First-principles data

At the r2SCAN+rVV10//rev-vdW-DF2 level, the reaction AlHCl* → AlCl* + H* on W(110) (remark: this method puts whole depositions too far uphill) shows a reaction energy (each species adsorbed separately) of -0.21 eV.
According to rev-vdW-DF2, the reaction Al(Me-amd)Cl* → Al(Me-amd)* + Cl* on Al/Ir-terminated IrAl(110) (Me-amd: N,N'-dimethylacetamidinate) (remark: this method puts whole depositions too far uphill) has a reaction energy (each species adsorbed separately) of 0.29 eV.
At the RPBE//rev-vdW-DF2 level, the reaction Si2H6* → 2 SiH3* on Si-terminated CoSi2(111) precovered with 1.8 PF3 per nm² (1.12 nm² cell) (remark: not checked against measurements) shows a reaction energy (each species adsorbed separately) of -1.07 eV.
According to r2SCAN+rVV10, the reaction Si-O + HF → Si-F + H-O of one molecule with one Si-O bond in amorphous Zn2SiO4 (lowest found in a search over such bonds) (remark: this method missed its lab check on reaction energies; a learned potential made the glass; the search is unsure in glasses with a metal) has a reaction energy (from the free gas and the empty glass, negative if favourable) of -1.14 eV.